| crystal | symmetry | method | epitaxial strain on 4H-SiC(0001) at the optimal symmetry-conserving lattice match [%] | smallest commensurate supercell area on 4H-SiC(0001) with strain ≤ 2% [Å²] | misfit strain for the best simple symmetry-preserving match to 4H-SiC(0001) [%] | ε_misfit on 4H-SiC(0001) (best simple lattice match) [%] |
|---|---|---|---|---|---|---|
| silicon dioxide | Pn-3m | r2SCAN | 0.1 | 25 | 0.1 | 0.1 |